First-principles data

When the (102) intermetallic Cu₂AuGa₈ surface [P4/mmm, tetragonal] is calculated with r²SCAN, the work function φ is 4.34 eV.

When Cd2 O5 Te1 [C2/c, monoclinic] is calculated with r²SCAN, the formation energy from the elements is -1.25 eV per atom.

We ran r²SCAN+rVV10 on ordered GeTe₀.₇₅S₀.₂₅ [R3̄m, rhombohedral] and found that its cell volume per atom is 26.9 Å3/atom.

When Ge1 H3 K2 [P3m1, trigonal] is calculated with r²SCAN, the formation energy from the elements is -0.10 eV per atom.

When CuAl2GeSiAs5 [C2] is calculated with HSE06, the magnetic moment is 0.00 μ_B/atom.

We ran r²SCAN on Ba₃TiO₅ (barium titanium oxide) [Amm2, orthorhombic] and found that its magnetic moment is 0.00 μ_B/atom.

We ran r²SCAN on SrMg2Si2O7 [C2/c] and found that its calculated smallest valence-to-conduction band separation at the same k-point is 5.50 eV.

We ran r²SCAN on AcH2 [Fm-3m] and found that its resistivity ρ at 300 K is 20.0 uOhm cm.